Computed values

Formula & Case & Theory & Remark & Result \\
\hline
F–Si(100)(2×1) with one Si–F bond per dimer atom & Cl atom (bonded to Mo; one of 2 alike) of intact adsorbed MoO2Cl2, θ = 0.85 nm⁻² & r2SCAN ΔSCF on r2SCAN+rVV10 geometries & not checked against measurements; a bond of the surface opens; less sure, as electrons probably drifted into a level that the hole pulls down & ΔBE(Cl 2p3/2) vs. Cl bonded to Mo in MoO2Cl2(g) -1.80 eV; final-state effect on the Cl 2p3/2 core-electron binding energy shift from Cl bonded to Mo in gaseous MoO2Cl2 -1.90 eV \\
one Pb atom on free-standing pristine monolayer 1H-WS2 & - & HSE06+rVV10 on r2SCAN+rVV10 geometries & not checked against measurements; assumes that the spin changes freely & trans-sheet penetration energy barrier measured from the as-landed position 7.87 eV \\